[r2SCAN] tetragonal O4 Si1 Zr1 (I4_1/amd, no. 141): band gap temperature coefficient near 300 K at fixed lattice (r2SCAN phonons) = -0.543 meV/K
[r2SCAN] monoclinic Ca2 N8 Si5 (Cc, no. 9): band gap temperature coefficient near 300 K at fixed lattice (r2SCAN phonons) = -0.515 meV/K
[r2SCAN] defect chalcopyrite ZnGa2Se4 (I-4): band gap temperature coefficient near 300 K at fixed lattice (r2SCAN phonons) = -0.535 meV/K
[r2SCAN] monoclinic Bi1 O4 Sc1 (P2/c, no. 13): band gap temperature coefficient near 300 K at fixed lattice (r2SCAN phonons) = -0.742 meV/K
[r2SCAN] 2H-MoS2 (P6_3/mmc, no. 194): band gap temperature coefficient near 300 K at fixed lattice (r2SCAN phonons) = -0.195 meV/K
[r2SCAN] monoclinic As1 Ba1 Be1 F1 O4 (Cc, no. 9): band gap temperature coefficient near 300 K at fixed lattice (r2SCAN phonons) = -1.939 meV/K
[r2SCAN] zinc-blende LiF (F-43m): band gap temperature coefficient near 300 K at fixed lattice (r2SCAN phonons) = -1.396 meV/K